{"compound": "hexagonal Ga₃AlPd₂Sc₃", "space_group": "P6̄", "method": "SevenNet-0 (machine-learned potential)", "volume per atom [A^3/atom]": 18}
{"compound": "cubic FeCa₃O", "space_group": "Pm3̄m", "method": "r²SCAN-L", "volume per atom [A^3/atom]": 22}
{"compound": "trigonal AgLaSe₂O₈", "space_group": "P3̄m1", "method": "SevenNet-0 (machine-learned potential)", "volume per atom [A^3/atom]": 17}
{"compound": "orthorhombic Zr₃CP", "space_group": "Cmcm", "method": "r²SCAN", "volume per atom [A^3/atom]": 17}